Computed values

r2SCAN gives Os2Be2AlSiH in P1, No. 1 a mass per unit volume of 10.39 g/cc and a cohesion energy of 5.24 eV/atom.